Computed values

[r2SCAN+U+rVV10] NiO4W in P21/c: net magnetic moment = 0.00 μB per atom
[DFT-r2SCAN] Al3CHf5 in P63/mcm: net magnetic moment = 0.00 μB per atom
[r2SCAN+rVV10] Ag2CuTaTe4 in P-42m: net magnetic moment = 0.00 μB per atom
[DFT-r2SCAN] CaMgZn in Amm2: net magnetic moment = 0.00 μB per atom
[DFT-HSE06] BaGaNaS3 in Pnma: net magnetic moment = 0.00 μB per atom
[DFT-r2SCAN] Hg15Cd16IrO16Se16 in P1: net magnetic moment = 0.00 μB per atom
[HSE06+D3] CdLi2SiTe4 in I-42m: net magnetic moment = 0.00 μB per atom
[r2SCAN+rVV10] Au5Pb in P-62m: net magnetic moment = 0.00 μB per atom
[DFT-r2SCAN] TaZn2 in P63/mmc: net magnetic moment = 0.00 μB per atom
[HSEsol] Ag8BiRh7S16 in Cm: net magnetic moment = 0.00 μB per atom
[DFT-r2SCAN] Ge2Pt7Zn in I4/mmm: net magnetic moment = 0.00 μB per atom
[r2SCAN+rVV10] Ba3WN4 in Pbca: net magnetic moment = 0.00 μB per atom
[DFT-r2SCAN] AgClS3Sb2 in P21/m: net magnetic moment = 0.00 μB per atom
[r2SCAN+rVV10] C7Sc5W2 in C2/m: net magnetic moment = 0.00 μB per atom
[DFT-r2SCAN] MgPt5Si in P4/mmm: net magnetic moment = 0.00 μB per atom
[r2SCAN+rVV10] I3Lu in P63/mmc: net magnetic moment = 0.00 μB per atom
[DFT-r2SCAN] Fe6AlGe in R-3m: net magnetic moment = 1.84 μB per atom
[DFT-r2SCAN] CLi2N2 in I4/mmm: net magnetic moment = 0.00 μB per atom
[r2SCAN+U] CrF4Na in P21/c: net magnetic moment = 0.00 μB per atom
[DFT-r2SCAN] Ga2O4Sn in Ama2: net magnetic moment = 0.00 μB per atom
[DFT-PBEsol] Pd2Te2Y5 in Cmce: net magnetic moment = 0.00 μB per atom
[DFT-HSE06] CsLa3O5 in Pnma: net magnetic moment = 0.00 μB per atom
[r2SCAN+rVV10] Na2O4SnZn in Pc: net magnetic moment = 0.00 μB per atom
[optB86b-vdW] Al16O48Sb15Sc in R3: net magnetic moment = 0.00 μB per atom